Calculated properties

Within r2SCAN+rVV10, one Ne atom in amorphous-phase LaAlO₃ (lowest-energy site in one cell, centered 2.43 Å from the nearest atom of the pristine glass, shortest contact Ne–O 2.57 Å) (remark: not checked against measurements; a learned potential made the glass) is found to have a gas insertion energy E_ins (w.r.t. the free gas, negative for binding) of 0.34 eV and a zero-point vibrational energy (ZPVE) correction to the solution energy of 0.04 eV.

Within HSE06 ΔSCF on r2SCAN+rVV10 geometries, a surface Hf atom (bonded to 5 O, and to Cl of the adsorbate; 0.9 Å below the adsorbate-free surface's top heavy atom; Hf-O 1.93 to 2.18 Å, Hf-adsorbate Cl 2.79 Å) beside reacted Si2Cl6 (split into Cl4Si2 (on O) and 2 × Cl (on Hf)) on pristine (001) facet of m-HfO₂ (adsorbed at a surface density of 0.95 × 10¹⁴ per cm²) (remark: its lab check passed, but had no case like this; the surface is metastable, as it has a lower form; other products may be lower; less sure for a transition metal in a compound) is found to have a Hf 4f7/2 CLS relative to the substrate component of 0.19 eV.

Within r²SCAN, N on Si's site next to interstitial Ni in diamond cubic Si (Fd-3m) (net spin 0 μB at charge +1 and 1 μB at charge 0, in a metastable form at charge 0) (remark: such energies were too low in their lab check) is found to have a vertical emission energy for radiative electron capture at charge state +1 of 0.43 eV and a Franck-Condon photoionization energy for hole release from charge +1 of 0.34 eV.

Interstitial C (Cᵢ) in HfB₂ (P6/mmm, #191) (most favorable site, C 2-fold coordinated to B, μ_C referenced to CH₄ consumed and H₂ formed) was studied in RPBE on rescaled r2SCAN geometries (remark: not checked against measurements), where its solution energy without ZPE correction equals 6.46 eV and its energy of solution corrected for zero-point vibrations using r2SCAN frequencies equals 5.97 eV.